Task: estimate the r²SCAN ΔSCF on HSE06 geometries result for a C atom (bonded to 1 H at 1.11 Å and 3 Si at 1.90 to 1.97 Å; bonded to the added H; 3.8 Å into the 4H-SiC from the interface at the Si face (0001) of 4H-SiC) at interstitial H (charge +1; 4.5 Å into the 4H-SiC from the interface at the Si face (0001) of 4H-SiC) in a stack of nitrided SiO2 layer on the basal faces of 4H-SiC (remark: atoms' shifts narrowly missed their lab check; one small model of the interface).
Answer: ΔBE (C 1s, same atom, with defect minus without) 1.60 eV

Q: What does optB86b-vdW on r²SCAN geometries give for vacancy-mediated Au diffusion in hafnium nitride (HfN) in Fm-3m (on Hf's site, paired with a vacancy of Hf, rich limits set by the pure elements or spontaneous vacancies, ignoring other compounds) (remark: the same calculation in r2SCAN missed its lab check; diffusion in real samples may be far faster)?
A: The Q with thermal equilibrium vacancies (Hf-rich limit) is 4.84 eV and the Q with thermal equilibrium vacancies (N-rich limit) is 3.18 eV.

Task: estimate the r²SCAN result for Lu-substituted ZnO (P63mc, Zn-site dopant fraction 6.25%, dopant concentration 2.6×10²¹ cm⁻³) (periodic array of neutral dopants, at the undoped r2SCAN lattice, no spin-orbit coupling) (remark: the same calculation in HSE06 missed its lab check).
Answer: E_F − E_VBM 2.957 eV, doping-induced increase in optical bandgap 1.954 eV, optical m* for n-type carriers 0.583 m_0 and unscreened plasma energy ħω_p 2.50 eV

Q: What does r²SCAN+rVV10//rev-vdW-DF2 give for the reaction Ru(acac)3* + H* → Ru(acac)2* + Hacac* on Al-terminated RuAl(100) (Hacac: acetylacetone (enol), acac: acetylacetonate) (remark: this method puts whole depositions too far uphill)?
A: The Δ_rE for separately adsorbed species is -4.24 eV.

Task: estimate the HSE result for a regular Hf atom (as a self-trapping site) near the interface of amorphous HfO2 on amorphous SiO2 (1.7 Å into the amorphous HfO2 from interface 1, at a site bonded to 6 O) (remark: one site in one model).
Answer: net spin moment, q = -1 1 μ_B and highest Hirshfeld atomic spin density, on Hf, q = -1 0.42 μ_B

Task: estimate the HSE06-D3(BJ)//r²SCAN+rVV10 result for the reaction [C2H5O]* + Ru(tmm)(CO)3 → [C2H5O]Ru(tmm)(CO)2* + CO (Ru(tmm)(CO)3 = tricarbonyl(trimethylenemethane)ruthenium) at a full inhibitor layer of ethanol (bound by EtOH + OH* → C2H5O* + H2O; 4.1 per nm²), less one molecule per cell, on non-crystalline TiO2 with 4.1 surface OH groups per square nanometer (1.46 nm² cell) (remark: not checked against measurements; an unconfirmed saddle; one patch of a glass that a learned potential made).
Answer: transition-state level, with the zero of energy at the separated reactants 1.05 eV and E_a from the adsorbed state 1.80 eV

Q: What does r²SCAN+rVV10 give for the etch step PF3(g) → F (on 1 In and 1 Zn) + PF2 (on 1 O) (PF3 breaking its P-F bond) on InGaZnO4 (amorphous, clean surface) (1.16 nm² cell) (remark: one patch of a glass that a learned potential made)?
A: The fluorine–phosphorus separation in the transition state for the bond that breaks is 1.68 Å.

Task: estimate the HSE result for an O vacancy with added NH near the a-Al2O3/a-InGa3Zn2O8 interface (0.3 Å into the amorphous InGa3Zn2O8 from interface 1) (remark: one site in one model; the passivant doesn't stay bonded at the defect; this method missed its lab check).
Answer: E_t − E_v (+1/0), a-InGa3Zn2O8 1.06 eV

Task: estimate the GGA-PBEsol result for perovskite SrZrO3 ((001) film at +3% biaxial strain, space group Pnma, pseudocubic axes a ≤ b, single domain at 0 K and fixed strain) (remark: not checked against measurements).
Answer: ⟨ε_s⟩ 68.5, zero-frequency dielectric constant for E ⊥ film plane 33.5, static ε_r (E ∥ a) 86.0, b-axis static k value 86.0 and static dielectric tensor component ε_cc 33.5

Q: What does ωB97X-D3(BJ) give for gaseous GeCl2(PH3) (name: dichloro(phosphine)germanium)?
A: The energy of zero-point vibrations is 0.812 eV, the lowest vibrational frequency in the harmonic approximation is 56 cm⁻¹ and the highest harmonic vibrational frequency is 2557 cm⁻¹.

Task: estimate the rev-vdW-DF2//r²SCAN+rVV10 result for the reaction Zr* + 4 F* + Al(CH3)3(g) → ZrF3(CH3)(g) + AlF(CH3)2(g) at the added Zr atom (originally bonded to 6 F) on β-ZrF4(100) decorated with a single ZrF4 unit (1.54 nm² cell) (remark: r2SCAN+rVV10 missed its lab check on which materials etch).
Answer: overall ΔE per removed atom 1.57 eV

Q: What does transition-state theory on optB88-vdW//r²SCAN+rVV10 give for the reaction Ru(tmm)(CO)3 → Ru(tmm)(CO)2* + CO (Ru(tmm)(CO)3 = tricarbonyl(trimethylenemethane)ruthenium) at a full inhibitor layer of benzotriazole (bound by benzotriazole + OH* → C6H4N3* + H2O; 2.1 per nm²), less one molecule per cell, on non-crystalline SiO2 with 4.1 surface OH groups per square nanometer (1.45 nm² cell, gas at 10 Pa) (remark: not checked against measurements; a lower path may exist; from a constrained structure, not a true saddle; one patch of a glass that a learned potential made; the reference layer relaxed to a lower form; the slab has a lower form; with estimated vibrations)?
A: The log10 of the net rate per site in s⁻¹ at 150 °C, ignoring competing reactions is -16.4, the log10 of the net rate per site in s⁻¹ at 250 °C, ignoring competing reactions is -13.6 and the log10 of the net rate per site in s⁻¹ at 350 °C, ignoring competing reactions is -11.7.

Task: estimate the r²SCAN result for Sc-doped monoclinic ZrO2 (P21/c) with 6.25% of cation sites doped, charge-compensating O vacancies on 1.56% of O sites and uncompensated O vacancies on a further 1.56% (stress-free, one quasi-random Zr30Sc2O62 cell) (remark: not checked against measurements).
Answer: shortest pseudocubic lattice parameter 5.157 Å, middle pseudocubic lattice parameter 5.214 Å and largest pseudocubic lattice parameter 5.323 Å

Q: What does TASK give for V_O–2H complex near the interface of a-HfO2 on a-InGaZn4O7 (1.0 Å into the amorphous HfO2 from interface 1) (remark: one site in one model; shallow levels aren't counted; the passivant doesn't stay bonded at the defect; the defect moves or rebonds away from this site; its depth differs with its charge)?
A: The only stable charge state within the gap of amorphous InGaZn4O7 is 4 e.

Task: estimate the r²SCAN+rVV10 result for the reaction Hf* + 4 F* + Ga(NMe2)3(g) → Hf vacancy + HfF3(NMe2)(g) + GaF(NMe2)2(g) at a top Hf atom (originally bonded to 6 F) on amorphous HfF4 (a-HfF4) (1.39 nm² cell) (remark: this method missed its lab check on which materials etch; one site of one small amorphous model).
Answer: overall ΔE per removed atom 3.36 eV

Task: estimate the detailed balance with unit sticking on optB88-vdW//rev-vdW-DF2 result for CH3NCH2 adsorbed on the Ir (111) facet (remark: the same calculation in rev-vdW-DF2 missed its lab check on binding energies).
Answer: log10(k_des/s⁻¹) at 200 °C -1.1, log10(k_des/s⁻¹) at 300 °C 2.3 and log10(k_des/s⁻¹) at 400 °C 4.6

Task: estimate the harmonic transition-state theory on optB88-vdW//rev-vdW-DF2 result for the reaction Mo((CH3)3CNH)((CH3)3CN)(NH2)* → Mo((CH3)3CN)(NH2)* + (CH3)3CNH* on Mo/N-terminated β-Mo2N(001) (remark: the same calculation in rev-vdW-DF2 missed its lab check on barriers; the program warned about an electronic state).
Answer: log10 of the forward rate coefficient in s⁻¹ at 200 °C 7.8, log10 of the forward rate coefficient in s⁻¹ at 300 °C 8.8, log10 of the forward rate coefficient in s⁻¹ at 400 °C 9.6 and lg(k_rev/s⁻¹) at 300 °C, site-normalised, unit coverages 7.5

Task: estimate the LAK on r²SCAN geometries result for an O atom (bonded to 2 In and 2 Zn; 3.59 Å from the defect) at interstitial H (charge -1; as a hydroxyl; nearest metals Zn at 2.6 Å, In at 2.7 Å, In at 2.7 Å, In at 2.8 Å and Zn at 3.0 Å) in In-Ga-Zn oxide (amorphous, 2:1:2 metal atomic ratio) (remark: such values missed their lab check; a learned potential made the glass; metals trap two of the electrons, and in HSE06 such forms are almost never as stable as charge +1; includes a lasting rearrangement of the glass).
Answer: ¹⁷O NMR quadrupolar coupling parameter C_Q -2.22 MHz

Q: What does a collision-limit estimate on r²SCAN-D4//PBE0-D3(BJ) give for the gas-phase reaction GeCl3(NHiPr) → GeCl3 + NHiPr (remark: not checked against measurements)?
A: The log₁₀ of the upper-bound high-pressure-limit rate coefficient in s⁻¹ at 200 °C is -13.1, the log₁₀ of the upper-bound high-pressure-limit rate coefficient in s⁻¹ at 300 °C is -7.3 and the log₁₀ of the upper-bound high-pressure-limit rate coefficient in s⁻¹ at 400 °C is -3.2.

Q: What does r²SCAN give for InGaZnO4 (R3m) with Si on 25% of the Ga sites (3.1×10²¹ cm⁻³) (crystal with Ga and Zn in separate layers, periodic array of neutral dopants, at the undoped r2SCAN lattice, no spin-orbit coupling) (remark: not checked against measurements)?
A: The Fermi-surface band velocity as a fraction of the undoped band's, corrected for folding by the dopant superlattice is 0.95, the retained spectral weight (unfolded band, Fermi surface) is 91 %, the site-projected band weight on Si (Fermi surface) is 2.7 % and the contribution of the replaced host atom to the band at the Fermi surface before doping is 4.3 %.

Task: estimate the PBEsol ΔSCF on r²SCAN+rVV10 geometries result for a surface Al atom (bonded to F and 3 N; 1.8 Å below the surface's top heavy atom; one of 6 alike) of AlN(0001), with three F for every four top Al atoms (remark: its lab check passed, but had no case like this; the slab has an unscreened polarization field; the slab's own field lowers the top's lines by roughly 0.55 eV against the substrate's).
Answer: aluminum 2p3/2 core-electron binding energy shift (ΔCEBE) from the same level in the substrate 0.60 eV

Task: estimate the r²SCAN-D4/SMD//B3LYP-D4 with 12 explicit outer waters result for the aqueous equilibrium [ZnCl2(H2O)2] + Cl⁻ ⇌ [ZnCl3(H2O)]⁻ + H2O (remark: the same calculation in ωB97M-V/SMD missed its lab check; the method's mean absolute error on like measurements is 1.9 log units).
Answer: log10 of the complex formation constant at 25 °C -2.5

Q: What does r²SCAN+rVV10 give for the reaction OH(surface) + 1/2 Cl2(g) → Cl(surface) + 1/2 O2(g) + 1/2 H2(g) on Si(100)-(2×1), with one OH and one H on each dimer, and every OH on the same side of the row, after replacing 2.5 OH per nm² by Cl (1.18 nm² cell) (remark: this method missed its lab check on metals)?
A: The average reaction energy from zero to this coverage is 1.33 eV.

Q: What does r²SCAN give for Hf0.25Zr0.75O2 (Pca2₁) (stress-free, one quasi-random Zr24Hf8O64 cell) (remark: not checked against measurements)?
A: The Hill bulk modulus, B_H is 210 GPa and the polycrystalline shear modulus in the Hill approximation is 110 GPa.

Q: What does r²SCAN+rVV10 give for a Cl atom (bonded to 3 Mo of the surface) of the adsorbed product of the step HfCl4 → HfCl3* + Cl* on Mo(110), with half a layer of O in threefold hollows (2×1) (coverage 0.89 per nm²) (remark: the product may have lower forms)?
A: The distance from Cl to the nearest surface Mo atom is 2.48 Å, the length of the longest bond from chlorine to surface molybdenum is 2.62 Å and the vertical offset Δz from the highest non-H atom of the pre-adsorption surface is 0.8 Å.

Q: What does r²SCAN-D4//ωB97X-D3(BJ) give for the gas-phase dissociative ionization e⁻ + Sn(tBu)(NMe2)3 → Sn(NMe2)3 + tBu⁺ + 2 e⁻ (remark: not checked against measurements)?
A: The thermochemical threshold at 0 K is 8.45 eV.

Q: What does ωB97M-V//ωB97X-D3(BJ) give for the gas-phase DEA reaction AsO2H + e⁻ → As(O)H + O⁻ (remark: not checked against measurements)?
A: The thermochemical threshold at 0 K is 1.99 eV.

Q: What does DD-PBE0 on HSE06 geometries give for the v_Ge defect in rutile germanium dioxide in P42/mnm (charge 0, spin 1, about Cs symmetry, nucleus: O with 2 Ge at 1.73 to 1.77 Å, 2.49 Å from the atom with the most spin) (remark: a lower, rearranged state exists; the state is in doubt; the ground state is unsure)?
A: The isotropic hyperfine parameter a for ¹⁷O is 1.83 MHz, the ¹⁷O dipolar hyperfine coupling T (A∥ = a_iso + 2T) is -1.92 MHz, the oxygen-17 quadrupole coupling constant (QCC) is -8.51 MHz and the local spin population from Voronoi analysis is 0.021 electrons.

Task: estimate the PBEsol ΔSCF on r²SCAN geometries result for the v_N–v_Ga complex in wurtzite gallium nitride (charge 0, atom: Ga with 3 N at 1.86 to 1.88 Å, 2.3 Å from the defect) (remark: such values missed their lab check, which had only other elements; less sure, as charge may have moved towards the hole).
Answer: Ga 2p core-level shift relative to the perfect crystal 0.92 eV

Q: What does HSE06 (relaxed in HSE06) give for a molecule of O2 occupying an interstice in an amorphous oxide of In and Zn in the atomic ratio 1:3 (at a site beside a void where it rests at charge 0 as a triplet O2 molecule, with O bonded to no metal, and O bonded to Zn at 2.27 Å) (remark: a learned potential made the glass; not checked against measurements, and a related check on crystals missed; one site in one model; includes a lasting rearrangement of the glass)?
A: The effective Hubbard correlation energy U of the defect is 0.69 eV.

Q: What does transition-state theory on rev-vdW-DF2//r²SCAN+rVV10 (no better than guessing on published processes) give for the initial uptake of tricarbonyl(trimethylenemethane)ruthenium after the inhibitor aniline (100 Pa; a full layer wherever it stays) on bare Ru(0001) versus α-cristobalite SiO2(101) with 4.9 Cl per nm² (precursor at 10 Pa) (remark: this method missed its lab check on sticking probabilities; first steps on ideal surfaces, not a film's selectivity; this approach missed its lab check on selectivity; uptake on Ru(0001) may be too high)?
A: The log10 of the uptake rate on Ru(0001) over that on chlorinated cristobalite (150 °C) is 21.4, the log10 of the uptake rate on Ru(0001) over that on chlorinated cristobalite (250 °C) is 17.9 and the log10 of the uptake rate on Ru(0001) over that on chlorinated cristobalite (350 °C) is 15.5.

Task: estimate the HSE06 on r²SCAN+rVV10 geometries result for polar orthorhombic Pca2₁ ZrO2 with Y on an Zr site paired with a vacant O site at the 180° domain wall on (100) (with the tetragonal pattern reversed and the polar layers in register, charge +1, defect at (0, 0, 0) and (-0.25, -0.25, 0.25) of the non-polar parent's cell, 3-fold O site, one defect per 51 Å² of wall) (remark: not checked against measurements; uncorrected for its images' field, which can attract the wall).
Answer: magnitude of ΔE between the domains on either side of the wall 0.006 eV